Simulation summary

We ran HSE06 on an interface-adjacent O vacancy for o-Hf0.5Zr0.5O2(100) on a-Al2O3 (3.4 Å from interface 1 in a-Al2O3, coordinated by 3 Al) (remark: one site in one model; shallow levels aren't counted; the defect moves or rebonds away from this site; a lower structure may be missing) and found that its lowest-formation-energy charge state at the VBM of orthorhombic Hf0.5Zr0.5O2 is 2 e and its stable charge q for EF at the CBM of orthorhombic Hf0.5Zr0.5O2 is 0.00 e.